According to DFT-r2SCAN, zinc oxide (ZnO) in P6₃mc (wurtzite phase, tensile loading along [0001] at a fixed pressure of −2 GPa, remaining stresses relaxed, stress and strain measured from the hydrostatically loaded crystal) has a separation of the zinc–oxygen neighbours most extended by the load at 12.5% applied tensile strain of 2.105 Å, a separation of the zinc–oxygen neighbours most extended by the load at 15% applied tensile strain of 2.180 Å, a separation of the zinc–oxygen neighbours most extended by the load at 15.6% applied tensile strain of 2.212 Å, a separation of the zinc–oxygen neighbours most extended by the load at 16.2% applied tensile strain of 2.240 Å and a separation of the zinc–oxygen neighbours most extended by the load at 17.5% applied tensile strain of 2.593 Å.